crystal; system; functional; remark; widest angle at germanium between Ge–H and Ge–S bonds [°]
gaseous GeH3(SH)⁻; doublet, anion of: (sulfanyl)germane; ωB97X-D3(BJ); the ion is at best metastable; 154